First-principles data

- LaInO (space group P4/nmm): rev-vdW-DF2 magnetic moment 0.00 μB/atom
- Sc₂VCo₃ (space group R-3m): r2SCAN meta-GGA magnetic moment 0.00 μB/atom
- L21 Ni₂TaAl: r2SCAN meta-GGA magnetic moment 0.00 μB/atom
- Er₂GeSi₂ (space group Immm): r2SCAN meta-GGA (remark: 4f moments left out) magnetic moment 0.00 μB/atom
- Sc₃ZrN₃ (space group I-43m): r2SCAN meta-GGA magnetic moment 0.00 μB/atom
- Ag₆(TeO₆)(O₂) (space group R-3): r²SCAN+rVV10 magnetic moment 0.00 μB/atom
- Ba2BiInS5 (space group Cmc21): r²SCAN+rVV10 magnetic moment 0.00 μB/atom
- Ca₃Lu₄O₉ (space group R3): r2SCAN meta-GGA magnetic moment 0.00 μB/atom
- Nd₂Co₂In (space group P4/mbm): r2SCAN meta-GGA (remark: 4f moments left out) magnetic moment 0.00 μB/atom
- Sc₂Ge₃ (space group Immm): r2SCAN meta-GGA magnetic moment 0.00 μB/atom
- AuSbTe (space group C2/c): r²SCAN+rVV10 magnetic moment 0.00 μB/atom
- Ag2ZnSnTe3Se (space group Cm): r²SCAN+rVV10 magnetic moment 0.00 μB/atom
- Gd₂SiI₂ (space group P-3m1): r2SCAN meta-GGA magnetic moment 0.00 μB/atom
- TbCuSb₂ (space group P4/nmm): r2SCAN meta-GGA (remark: 4f moments left out) magnetic moment 0.00 μB/atom
- Rb₂W₂O₇ (space group P2₁/c): r2SCAN meta-GGA magnetic moment 0.00 μB/atom
- V₃Al₂C (space group P4₁32): r2SCAN meta-GGA magnetic moment 0.00 μB/atom
- Ce₂ZrO₆ (space group P-3m1): r²SCAN+rVV10 magnetic moment 0.00 μB/atom
- BaSn₂P₂ (space group R-3m): HSE06 hybrid DFT magnetic moment 0.00 μB/atom
- Ag₂O₃ (space group Fdd2): r²SCAN+rVV10 magnetic moment 0.00 μB/atom
- Lu2O2(O2) (space group C2/m): r2SCAN meta-GGA magnetic moment 0.00 μB/atom
- CaSc2Te4 (space group C2/m): r²SCAN+rVV10 magnetic moment 0.00 μB/atom
- HoPt₇Sb₂ (space group I4/mmm): r2SCAN meta-GGA (remark: 4f moments left out) magnetic moment 0.00 μB/atom
- Ag₂CdSiTe₂Se₂ (space group C2): r2SCAN meta-GGA magnetic moment 0.00 μB/atom
- AuInTe₂ (space group I-42m): r²SCAN+rVV10 magnetic moment 0.00 μB/atom